Calculated properties

With r²SCAN, we obtain for the Cu–vacancy pair moving on the Zn sublattice in zincblende ZnS (path: the lowest for long-range travel, charge -3) (remark: the pair may not be bound; not checked against measurements) a ΔP_min, lowest principal value of the transition-state elastic dipole tensor less the orientational average of the ground-state one (P > 0 for expansion) of -3.6 eV, an intermediate principal value of the saddle-point elastic dipole tensor relative to the orientation-averaged ground state (positive = expansive) of -0.8 eV and a largest eigenvalue of ΔP_ij = P_ij(saddle) − ⟨P_ij(ground state)⟩ averaged over orientations (positive for lattice expansion) of 2.8 eV.
Calculations on Pd migration by the interstitial mechanism in Si2N2O (space group Cmc21) (path: the lowest for long-range travel along one line, charge +1) with r²SCAN (remark: a rival form or path lies close; the supercell may bias an open shell's anisotropy; not checked against measurements) yield a ΔP_min, lowest principal value of the transition-state elastic dipole tensor less the orientational average of the ground-state one (P > 0 for expansion) of 1.9 eV, an intermediate principal value of the saddle-point elastic dipole tensor relative to the orientation-averaged ground state (positive = expansive) of 2.9 eV and a largest eigenvalue of ΔP_ij = P_ij(saddle) − ⟨P_ij(ground state)⟩ averaged over orientations (positive for lattice expansion) of 8.1 eV.
With r²SCAN, we obtain for K migration by the interstitial mechanism in HfSiO4 (space group I41/amd) (path: the lowest for long-range travel along one line, charge +1) (remark: not checked against measurements) a ΔP_min, lowest principal value of the transition-state elastic dipole tensor less the orientational average of the ground-state one (P > 0 for expansion) of -2.3 eV, an intermediate principal value of the saddle-point elastic dipole tensor relative to the orientation-averaged ground state (positive = expansive) of 1.0 eV and a largest eigenvalue of ΔP_ij = P_ij(saddle) − ⟨P_ij(ground state)⟩ averaged over orientations (positive for lattice expansion) of 4.0 eV.
Calculations on interstitial Si (Si_i) diffusion in rhombohedral perovskite LaAlO3 (path: the lowest for long-range travel, charge 0) with r²SCAN (remark: rough, as the host's stress is far from linear; depends on the cell's size; a rival form or path lies close; not checked against measurements) yield a ΔP_min, lowest principal value of the transition-state elastic dipole tensor less the orientational average of the ground-state one (P > 0 for expansion) of 0.5 eV, an intermediate principal value of the saddle-point elastic dipole tensor relative to the orientation-averaged ground state (positive = expansive) of 11.4 eV and a largest eigenvalue of ΔP_ij = P_ij(saddle) − ⟨P_ij(ground state)⟩ averaged over orientations (positive for lattice expansion) of 39.8 eV.
Calculations on interstitial Be (Be_i) diffusion in zincblende GaP (path: the lowest for long-range travel, charge +2) with PBEsol (remark: not checked against measurements) yield a ΔP_min, lowest principal value of the transition-state elastic dipole tensor less the orientational average of the ground-state one (P > 0 for expansion) of -2.2 eV, an intermediate principal value of the saddle-point elastic dipole tensor relative to the orientation-averaged ground state (positive = expansive) of -2.0 eV and a largest eigenvalue of ΔP_ij = P_ij(saddle) − ⟨P_ij(ground state)⟩ averaged over orientations (positive for lattice expansion) of 1.9 eV.
With HSE06, we obtain for interstitial Mo (Mo_i) diffusion in rutile GeO2 (space group P4_2/mnm, No. 136) (path: the lowest for long-range travel along one line, charge +2) (remark: a rival form or path lies close; the supercell may bias an open shell's anisotropy; not checked against measurements) a ΔP_min, lowest principal value of the transition-state elastic dipole tensor less the orientational average of the ground-state one (P > 0 for expansion) of -25.8 eV, an intermediate principal value of the saddle-point elastic dipole tensor relative to the orientation-averaged ground state (positive = expansive) of -10.6 eV and a largest eigenvalue of ΔP_ij = P_ij(saddle) − ⟨P_ij(ground state)⟩ averaged over orientations (positive for lattice expansion) of 5.8 eV.
Calculations on interstitial Ga (Ga_i) diffusion in bixbyite Y2O3 (path: the lowest for long-range travel, charge +3) with PBEsol (remark: not checked against measurements) yield a ΔP_min, lowest principal value of the transition-state elastic dipole tensor less the orientational average of the ground-state one (P > 0 for expansion) of -10.5 eV, an intermediate principal value of the saddle-point elastic dipole tensor relative to the orientation-averaged ground state (positive = expansive) of -0.4 eV and a largest eigenvalue of ΔP_ij = P_ij(saddle) − ⟨P_ij(ground state)⟩ averaged over orientations (positive for lattice expansion) of 2.3 eV.
Calculations on interstitial P (P_i) diffusion in cubic Sc2O3 (space group Ia-3, No. 206) (path: the lowest for long-range travel, charge -1) with PBEsol (remark: a rival form or path lies close; not checked against measurements) yield a ΔP_min, lowest principal value of the transition-state elastic dipole tensor less the orientational average of the ground-state one (P > 0 for expansion) of -7.3 eV, an intermediate principal value of the saddle-point elastic dipole tensor relative to the orientation-averaged ground state (positive = expansive) of 0.5 eV and a largest eigenvalue of ΔP_ij = P_ij(saddle) − ⟨P_ij(ground state)⟩ averaged over orientations (positive for lattice expansion) of 14.8 eV.
Calculations on the Sn–vacancy pair moving on the Ag sublattice in fcc Ag (path: the lowest for long-range travel) with r²SCAN (remark: a rival form or path lies close; the same calculation in PBEsol missed its lab check) yield a ΔP_min, lowest principal value of the transition-state elastic dipole tensor less the orientational average of the ground-state one (P > 0 for expansion) of -0.1 eV, an intermediate principal value of the saddle-point elastic dipole tensor relative to the orientation-averaged ground state (positive = expansive) of 0.6 eV and a largest eigenvalue of ΔP_ij = P_ij(saddle) − ⟨P_ij(ground state)⟩ averaged over orientations (positive for lattice expansion) of 5.6 eV.
Calculations on the N–vacancy pair moving on the O sublattice in wurtzite BeO (space group P6_3mc, No. 186) (path: the lowest for long-range travel within one plane, charge -1) with PBEsol (remark: a rival form or path lies close; not checked against measurements) yield a ΔP_min, lowest principal value of the transition-state elastic dipole tensor less the orientational average of the ground-state one (P > 0 for expansion) of 2.2 eV, an intermediate principal value of the saddle-point elastic dipole tensor relative to the orientation-averaged ground state (positive = expansive) of 4.1 eV and a largest eigenvalue of ΔP_ij = P_ij(saddle) − ⟨P_ij(ground state)⟩ averaged over orientations (positive for lattice expansion) of 12.2 eV.
With HSE06, we obtain for the N–vacancy pair moving on the O sublattice in theta-Al2O3 (path: the lowest for long-range travel along one line, charge -1) (remark: a rival form or path lies close; not checked against measurements) a ΔP_min, lowest principal value of the transition-state elastic dipole tensor less the orientational average of the ground-state one (P > 0 for expansion) of -3.4 eV, an intermediate principal value of the saddle-point elastic dipole tensor relative to the orientation-averaged ground state (positive = expansive) of 0.8 eV and a largest eigenvalue of ΔP_ij = P_ij(saddle) − ⟨P_ij(ground state)⟩ averaged over orientations (positive for lattice expansion) of 12.3 eV.
With PBEsol, we obtain for Al migration by the interstitial mechanism in MgO (space group Fm-3m) (path: the lowest for long-range travel, charge +1) (remark: not checked against measurements) a ΔP_min, lowest principal value of the transition-state elastic dipole tensor less the orientational average of the ground-state one (P > 0 for expansion) of -7.8 eV, an intermediate principal value of the saddle-point elastic dipole tensor relative to the orientation-averaged ground state (positive = expansive) of 1.6 eV and a largest eigenvalue of ΔP_ij = P_ij(saddle) − ⟨P_ij(ground state)⟩ averaged over orientations (positive for lattice expansion) of 15.4 eV.